{"compound": "gas-phase reaction Sb(OMe)3 → SbH(OMe)2 + HCHO", "method": "ωB97M(2)//PBE0-D3(BJ)", "remark": "not checked against measurements", "298 K reaction enthalpy [kJ mol⁻¹]": 142.0}
{"compound": "gas-phase reaction AlHCl2 → AlCl2 + H", "method": "r²SCAN-D4//PBE0-D3(BJ)", "remark": "not checked against measurements", "ΔHr(T = 298 K) [kJ mol⁻¹]": 334.4}